Computed values

Task: estimate the DFT (r2SCAN) result for TaCuGa<sub>2</sub> (space group I4/mmm, no. 139).
Answer: bulk modulus 150 GPa

Q: What does DFT (r2SCAN) give for Y15PdAu16 (space group Fm-3m)?
A: The bulk modulus is 93 GPa.